Calculated properties

With HSE06, we obtain for a Si atom (bonded to 3 O at 1.61 to 1.67 Å and 1 Si at 2.38 Å; 1.4 Å from the defect's centre; 0.9 Å into the amorphous SiO2 from the interface) at an O vacancy (charge 0; 1.9 Å into the amorphous SiO2 from the interface) in a stack of m-HfO2(001) on a-SiO2 (remark: one small model of the interface) a ground-state IAO charge of Si of 1.32 e. With HSE06 ΔSCF on r²SCAN geometries, we obtain for the nearest metal to an H on metal at an O vacancy holding one H (charge +1) in a-Ga-Zn-O (cation ratio Ga:Zn = 1:5) (remark: not checked against measurements; a learned potential made the glass; without the cell's charged background, about 0.2 eV higher per unit of positive charge; some sites include a lasting rearrangement of the glass) a Ga 2p binding energy minus its mean value in the defect-free film (averaged over 10 Ga sites) of 0.31 eV, a minimum Ga 2p core-level binding-energy shift over 10 Ga sites (relative to the Ga mean in the defect-free film) of -0.54 eV, a Ga 2p core-level binding energy shift relative to the Ga average in the defect-free film (maximum over 10 sites where the atom is Ga) of 0.70 eV, a Zn 2p binding energy minus its mean value in the defect-free film (averaged over 12 Zn sites) of 0.34 eV, a minimum Zn 2p core-level binding-energy shift over 12 Zn sites (relative to the Zn mean in the defect-free film) of -0.10 eV and a Zn 2p core-level binding energy shift relative to the Zn average in the defect-free film (maximum over 12 sites where the atom is Zn) of 0.81 eV. With r2SCAN, we obtain for cleavage along the (0001) plane of GeTe (space group No. 160) (polar rhombohedral structure, cut between atomic planes 2.24 Å apart, with Ge outermost on one side and Te on the other) a cleavage stress σ at an opening of 0.15 Å (unrelaxed) of 1.27 GPa, a cleavage stress σ at an opening of 0.3 Å (unrelaxed) of 1.95 GPa, a cleavage stress σ at an opening of 0.45 Å (unrelaxed) of 2.38 GPa, a cleavage stress σ at an opening of 0.6 Å (unrelaxed) of 2.63 GPa, a cleavage stress σ at an opening of 0.66 Å (unrelaxed) of 2.57 GPa and a cleavage stress σ at an opening of 0.8 Å (unrelaxed) of 2.59 GPa. Calculations on the reaction Si-O + HF → Si-F + H-O of one molecule with one Si-O bond in amorphous CaMgSi2O6 network (one site chosen for a low-lying TS, bond length 1.6 Å, attacked Si neighbors: 4 O, leaving O neighbors: 1 Si + 2 Ca, angles to the bond: 94°, 134°) with r²SCAN+rVV10 (remark: a learned potential made the glass; other bonds change too; the attacked bond doesn't fully break) yield a reaction-energy zero-point correction ΔZPE (free gas and pristine glass as reference) of 0.10 eV. Calculations on wurtzite-type AlN with zinc substituted on 8.33% and titanium on 8.33% of the cation sites ((0001) film, -3% biaxial strain, one Al40Zn4Ti4N48 SQS, lowest-barrier unconstrained switching path found, 48 f.u.) with HSE06 on r²SCAN+rVV10 geometries (remark: not checked against measurements; may be too low) yield an energy barrier for polarization reversal of 86.1 meV per formula unit. With LDA, we obtain for polar orthorhombic Hf0.5Zr0.5O2 (space group 29) with a cation-site Ce fraction of 12.5% ((111)-oriented film at 0% epitaxial strain, biaxial, one Hf14Zr14Ce4O64 special quasirandom structure, uniform switching in which polar layers become spacers and vice versa) (remark: the same calculation in r2SCAN+rVV10 missed its lab check; real films switch at far lower fields) a forward-switching intrinsic E_c, from the steepest gradient of the energy–polarization path of 9.1 MV/cm and a backward-switching intrinsic E_c, from the steepest gradient of the energy–polarization path of 7.6 MV/cm. Calculations on a C atom (in C5O5W; bonded to O and W; one of 3 alike) of the adsorbed product of the step W(CO)6 → W(CO)5* + CO* on bare Cu(111) (coverage 1.14 per nm²) with r²SCAN ΔSCF on r²SCAN+rVV10 geometries (remark: its lab check passed, but had no case like this; the product may have lower forms) yield a C 1s core-level binding energy (CLBE, Fermi-level reference, aligned to one measured peak) of 286.01 eV. Calculations on the (V_N–Hf_Si) defect complex in beta-Si3N4 (space group No. 176) (N site, CN = 3 (Si), d_avg = 1.73 Å, M = 1 μB (q = 0), 0 μB (q = -1)) with r²SCAN + one-dimensional multiphonon theory with HSE06 coupling (remark: other routes probably dominate; such values missed their lab check badly, and real capture can be far faster) yield an electron capture cross section by direct multiphonon emission at 300 K for the defect in charge state 0 of 7e-22 cm² and a hole trapping cross-section at 300 K, direct multiphonon mechanism, trap charge -1 before capture of 1.2e-20 cm². Calculations on a Ga atom (neighbours O at 1.85, 1.92, 1.92 and 2.04 Å; H at 1.71 Å; nearest metal Ga at 2.91 Å; 1.71 Å from the defect) at interstitial H (charge -1; as H on metal; nearest metals Ga at 1.7 Å, In at 1.8 Å, Ga at 2.3 Å, In at 2.8 Å and Ga at 3.6 Å) in amorphous In-Ga oxide (In:Ga = 1:5) with LAK ΔSCF on r²SCAN geometries (remark: not checked against measurements; a learned potential made the glass; usually not the lowest form at this charge; without the cell's charged background, about 0.2 eV higher per unit of positive charge) yield a Ga 2p binding energy relative to the average for gallium in the defect-free film of 0.24 eV. With optB88-vdW on rev-vdW-DF2 geometries, we obtain for an ordered monolayer of the carboxylic acid C8H8O2 (R-COOH → RCOO* + ½ H2, R = benzyl) on pristine TiN(100) (molecular coverage 4.48 nm⁻², 2 per periodic cell) (remark: not checked against measurements) an energy change per molecule on reaction of the gas with the uncoated surface (negative if energy is released) of -2.99 eV. Calculations on a surface Pd atom (bonded to 9 Pd, and to Cl of the adsorbate; level with the adsorbate-free surface's top heavy atom; one of 6 alike) beside reacted Si2Cl6 (split into Cl3Si (on Pd), 2 × Cl (on Pd) and ClSi (on Pd)) on clean Pd(111) (adsorption density 0.95 nm⁻²) with r²SCAN ΔSCF on r²SCAN+rVV10 geometries (remark: its lab check passed, but had no case like this; other products may be lower) yield a Pd 3d5/2 core-level binding energy (CLBE, Fermi-level reference, aligned to one measured peak) of 335.00 eV, a XPS chemical shift of Pd 3d5/2 from the substrate component of -0.09 eV, an initial-state part of BE(Pd 3d5/2) − BE(substrate Pd 3d5/2) of -0.21 eV and a Pd 3d5/2 core-level shift from the substrate line (final-state part only) of 0.12 eV. With harmonic transition-state theory on optB88-vdW//rev-vdW-DF2, we obtain for the reaction AlH(CH3)2* → Al(CH3)2* + H* on Al-terminated γ-TiAl(110) precovered with 7.3 I per nm² (1.37 nm² cell) (remark: the same calculation in rev-vdW-DF2 missed its lab check on clean surfaces' barriers; the layer has a lower arrangement that the search missed; the surface itself rearranges; counts from the reactant's rearranged layer; the search may have missed a lower arrangement of the layer; may include a further rebuilding of the surface; the barrier may be too low, as DFT didn't follow the whole path; any barrier to entering the layer is left out) a log10 of the probability of reaction per impinging gas molecule at 300 °C, provided the layer does not block it of -0.3. Calculations on O2 on CO-precovered Ir(111) (7.8 CO/nm²) (in-plane cell area 1.03 nm²) with rev-vdW-DF2 yield a nearest surface Ir distance from adsorbate O of 1.99 angstrom and an O–O bond distance in the adsorbate of 1.42 angstrom. Calculations on the Cu_Y defect in cubic Y2O3 (Y site, CN = 6 (O), d_avg = 2.28 Å, M = 1 μB (q = -1), 0 μB (q = -2)) with r2SCAN (remark: it has rearranged away from the named sites; the host also self-traps holes; such energies were too low in their lab check) yield a vertical transition energy for radiative hole capture, initial charge state -2 of 1.25 eV and a vertical valence-band-to-defect transition energy, initial charge -1 of 4.15 eV. With LAK with a full core hole on r²SCAN geometries, we obtain for an O atom (neighbours In at 2.01 Å (which has 5 O), In at 2.08 Å (5 O), In at 2.09 Å (6 O)) in a-In-Zn-O (cation ratio In:Zn = 5:1) (non-defective cell, melt-quench realization 1, spectrum broadened by 1 eV, photon energies calibrated using the experimental ZnO peak) (remark: such values missed their lab check; a learned potential made the glass) an onset energy of the oxygen K-edge NEXAFS spectrum at the 0.25 Mb level of 531.42 eV, an intensity-weighted mean energy of the O K-edge absorption (528–548 eV) of 538.23 eV, an E_peak (O K-edge XAS, peak 1 of 3) of 533.1 eV, an O K-edge NEXAFS peak energy (2nd peak out of 3) of 536.8 eV and a hν at O K-edge XAS peak 3 of 3 of 543.3 eV. With HISS, we obtain for the V_Al defect in theta-Al2O3 (space group No. 12) (aluminum site having 4 oxygen neighbours, mean distance 1.77 Å, excess of spin-up over spin-down worth 2 μB at charge -1 and 1 μB at charge -2, charge -1 relaxed to a metastable form) (remark: such values missed their lab check) a vertical photoluminescence energy for electron capture at charge -1 of 3.95 eV, a vertical photoionisation energy for electron release from charge state -2 of 7.24 eV, a vertical transition energy for radiative hole capture, initial charge state -2 of 0.60 eV and a vertical valence-band-to-defect transition energy, initial charge -1 of 3.88 eV. With LAK with a full core hole on r²SCAN geometries, we obtain for an O atom (neighbours Ga at 1.78 Å (which has 4 O), In at 1.97 Å (4 O); 2.92 Å from the defect) at an O vacancy (charge 0; the missing O was bonded to 2 In and 1 Ga; nearest metals In at 1.8 Å, Ga at 1.8 Å, In at 2.5 Å, Ga at 3.6 Å and Ga at 3.6 Å) in a-In-Ga-O (cation ratio In:Ga = 1:2) (1 eV broadening applied, energy calibrant: measured ZnO peak) (remark: such values missed their lab check; a learned potential made the glass) an onset energy of the oxygen K-edge NEXAFS spectrum at the 0.25 Mb level of 530.07 eV, an intensity-weighted mean energy of the O K-edge absorption (528–548 eV) of 538.27 eV, an E_peak (O K-edge XAS, peak 1 of 4) of 530.6 eV, an O K-edge NEXAFS peak energy (2nd peak out of 4) of 534.2 eV, a hν at O K-edge XAS peak 3 of 4 of 538.1 eV and an energy position of peak 4 of 4 in the O K-edge X-ray absorption near-edge structure of 541.0 eV. Calculations on an In atom (bonded to 4 O; 3.61 Å from the defect) at an O vacancy with one H 2.5 Å away (charge -1; as H on metal; the missing O was bonded to 4 In; the metals nearest to the vacant site are In at 1.9 Å, In at 2.0 Å, In at 2.0 Å, In at 2.4 Å and In at 3.7 Å) in amorphous 4:1:1 indium-gallium-zinc oxide with HSE06 on r²SCAN geometries (remark: such values missed their lab check, which had only other elements; a learned potential made the glass; the structure isn't a minimum in HSE06; it may ionize in a larger cell; metals trap two of the electrons, and in HSE06 such forms are almost never as stable as charge +1; includes a lasting rearrangement of the glass) yield a quadrupole coupling constant C_Q of ¹¹⁵In of -277 MHz. With PBEsol on HSE06 geometries, we obtain for the W_Ga defect in zincblende GaP (charge +1, spin 1, about Td symmetry, nucleus: W with 4 P at 2.36 Å, part of the defect and with the most spin) an integrated spin magnetization in the atom's Voronoi volume of 1.260 electrons. With r²SCAN+rVV10, we obtain for an O vacancy defect near the polar-face SiO2/4H-SiC interface, model no. 4 (5.1 Å into the amorphous SiO2 from interface 1, the Si face, (0001), of 4H-SiC against SiO2, total charge 0, reaction: Si-Si + a free H atom → Si• + H-Si, or a bridge of H) (remark: one path at one site in one model; may include a change elsewhere in the stack; the start is hardly a minimum; not checked against measurements) a forward energy barrier of 0.03 eV and a reaction energy of -2.33 eV. Calculations on the reaction Si-H* + SiH2(NHtBu)2 → Si-SiH2(NHtBu)* + tBuNH2 (ligand exchange on a hydrogen-ended surface) on (2×1) dimer reconstruction of silicon (100) bearing one chemisorbed hydrogen atom on each dimer atom (in-plane supercell area of 1.18 nm²) with r²SCAN+rVV10 (remark: its k-points omit Γ, so the gap may be too wide) yield a calculated E_LUMO − E_HOMO of the thin slab before the step (surface states counted) of 1.69 eV and a calculated band gap of the thin slab after the reaction step (surface states included, any gas-phase product removed) of 1.70 eV. With r²SCAN molecular dynamics, we obtain for the recoil ejection of F from the surface of initially bare diamond(100), with symmetric dimers (2×1), then modified (added F: 2.0 per nm²) (outermost F atom with 1 F-C bond to the surface, 5.804 eV recoil along the outward surface normal, 1.01 nm² cell, 0 K, single trajectory) an increase in potential energy at t = 7.44 fs of 1.72 eV, an increase in potential energy at t = 17.06 fs of 3.52 eV, an increase in potential energy at t = 30.3 fs of 4.41 eV and an increase in potential energy at t = 45.85 fs of 4.57 eV. With ωB97X-D3(BJ), we obtain for the gas-phase transition state leading from Rh(CH2CHCH2)(CO) and HF to the oxidative-addition product RhH(CH2CHCH2)F(CO) (singlet pathway) a breaking fluorine–hydrogen bond distance of 1.44 angstrom, a Mayer bond order of the breaking F–H bond of 0.28, a d(Rh–F) of the forming bond of 2.08 angstrom, a forming-bond Rh-F Mayer BO of 0.40, a d(Rh–H) of the forming bond of 1.54 angstrom and a forming-bond Rh-H Mayer BO of 0.70. Calculations on the third transition state in the aqueous cleavage of the Si-O bond of Si(OH)3-OSO2OH (a cluster model of SiO2 in sulfuric acid) by H3PO4 with H3O⁺ (3 further explicit waters, etchant at 1 mol/L, its parts already together, associative path; at this point: Si-O breaks) with B3LYP-D4/C-PCM yield a Si-O bond distance (bond to the leaving group) of 2.201 angstrom and an imaginary frequency magnitude of 81 1/cm. Calculations on an O atom (bonded to 3 Ga; 3.06 Å from the defect) at an O vacancy (charge 0; the missing O was bonded to 1 In and 3 Ga; nearest metals Ga at 1.5 Å, Ga at 2.0 Å, Ga at 2.4 Å, In at 2.5 Å and Ga at 3.2 Å) in amorphous 1:4:1 indium-gallium-zinc oxide with r2SCAN (remark: such values missed their lab check; a learned potential made the glass) yield a ¹⁷O quadrupole coupling constant (C_Q) of 6.13 MHz and an EFG asymmetry parameter η of 0.21. Calculations on the (H_i–V_O) defect complex in MgO (space group No. 225) (charge state +1) with r2SCAN (remark: such values missed their lab check, which had only other elements; the H fills the vacancy; the frozen core may make Mg's shifts 10 to 20% too large) yield a Mg 2p core-electron binding energy shift ΔCEBE referenced to defect-free bulk (initial-state model, mean of 6 atoms at a distance of 2.2 Å from the defect centre) of 0.64 eV. Calculations on the band of the bend of OH bonded to Si (mixed with the motion of the slab's own bonds; the 3rd highest in wavenumber of 3 such; 2 modes per cell) at the reacting site after the step O-H* + O-MoOCl3* → (O)2MoOCl2* + HCl (earlier: MoOCl4 binds at O-H and loses Cl as HCl) on a-SiO2 terminated by OH at an areal density of 4.1 nm⁻² (in-plane cell area of 1.5 nm²) with r²SCAN+rVV10 (remark: not checked against measurements; one small patch, and a learned potential made the glass; the product may have lower forms) yield an infrared intensity I_⊥ (per cell, field perpendicular to the surface plane) of 50 km/mol. With TASK, we obtain for a Ga vacancy near the interface between Al2SiO5 and GaN(0001) (1.5 Å into GaN from interface 2, N-polarity (000-1) face of GaN touching Al2SiO5, 4 bonds to N) (remark: one site in one model; the defect moves or rebonds away from this site; includes a wider rearrangement of the stack; not converged with the cell's size; the same calculation in HSE06 missed its lab check) an effective electron correlation energy, U_eff, of the defect in charge state +3 of 1.02 eV and an effective electron correlation energy, U_eff, of the defect in charge state +2 of 0.43 eV. Calculations on Sn on Zn's site with added H near the interface of amorphous Al2O3 on ZnO(11-20) (d_int = 2.3 Å (in ZnO, from interface #1)) with HSE06 (remark: one site in one model; not checked against measurements) yield a reaction energy ΔE of passivation by atom exchange with H2 molecules, for a Fermi level in the middle of the ZnO band gap (ΔE < 0 if exothermic) of -0.71 eV. With HSE06 on r²SCAN geometries, we obtain for 4H-SiC (P63mc) at a substitutional Se doping level of 7.6×10²⁰/cm³ (1.56% of C lattice sites) (neutral dopants in a periodic cell, on a hexagonal site adjacent to 4 Si, pure-host r2SCAN lattice, site symmetry m, spin-orbit coupling excluded) (remark: not checked against measurements) a calculated band gap E_g of the undoped host of 3.136 eV. Calculations on a free-standing (010) film of 6 cation layers cut from antipolar orthorhombic (Pbca) Hf0.5Zr0.5O2 (indexed on a 10.0 × 5.2 × 5.1 Å cell, Hf and Zr in alternate planes, at +1.5% biaxial strain, bare) with LDA on r²SCAN+rVV10 geometries (remark: not checked against measurements; it may have no barrier to the lower form; only metastable) yield a surface energy γ (mean of both faces, relative to the equally strained crystal) of 1.8 J/m^2, an E − E_bulk(monoclinic P21/c, unstrained) of 547.6 meV per cation and a magnitude of the vacuum-level step across the film of 0.03 eV. Calculations on an ordered monolayer of the phosphonic acid C6H7O3P (R-PO(OH)2 → RPO3* + H2, R = phenyl) on clean Au(111) (molecular coverage 4.58 nm⁻², 2 per periodic cell) with rev-vdW-DF2 (remark: without the herringbone reconstruction) yield an average number of bonds to the surface of 3 per molecule and an average length of the bonds between the molecule's oxygen and surface gold of 2.14 angstrom.